Computed values

Task: estimate the r2SCAN+U result for YU2O6 in Imm2.
Answer: electron m* (∥ c) 2.9 m0, me* along b 4.9 m0 and electron effective mass along the a axis 18 m0